MoVSi3Ge (space group Cm), +1.5% isotropic strain within the (100) plane by PET-MAD-S 1.6 (machine-learned potential) -> cell volume per atom 13.6 Å³/atom
PtIrW2 (space group I4/mmm) by PBEsol -> minimum optical phonon frequency ω_min at the Γ point (imaginary modes negative) 104.7 cm⁻¹, phonon contribution to the basal-plane electrical resistivity at room temperature 11.83 μΩ-cm, phonon-induced electrical resistivity in the c direction at room temperature 23.34 μΩ-cm, λ_ep 0.642, mean free path of electrons at room temperature 8.400 nm
AgNa2Cl3 (space group Immm), +2% isotropic strain within the (001) plane by PBEsol+D3(BJ) -> cell volume per atom 20.6 Å³/atom
PtNiRh10 (space group I4/mmm) by PBEsol -> cell volume per atom 13.4 Å³/atom
RuZr2N3 (space group P-3m1) by LDA -> near-Fermi-level density of states (DOS, window half-width ≈ 0.2 eV) 0.315 states/eV per atom
HgInAsSe (space group R3m) by PET-OMAD-S (machine-learned potential) -> bulk modulus 51 GPa
ordered Mg0.75Zn0.25O (space group Cmmm), +1.2% isotropic strain within the (001) plane by r2SCAN -> cell volume per atom 9.5 Å³/atom
TiLiTe2 (space group P-3m1), at the lattice parameters of LiScTe2 by HSE06 (remark: without LO-TO splitting) -> highest Γ-point phonon frequency 269 cm⁻¹